Calculated properties

Crystal, Case, Functional, Bonded Ru–O distance [Å], Smallest bonded Ru–Ru distance [Å], max. Ru-Ru bond distance [Å], r(Ru_surf–C_ads) [Å]
Ru(0001) with one hcp-bound O atom per four top-layer Ru atoms (2×2 periodicity), "surface Ru atom (bonded to O and 9 Ru, and to C of the adsorbate; 1.1 Å below the adsorbate-free surface's top heavy atom; one of 2 alike) beside intact adsorbed 3-hexyne, adsorbate coverage of 0.99 per nm²", r2SCAN+rVV10, 2.04, 2.60, 2.82, 2.06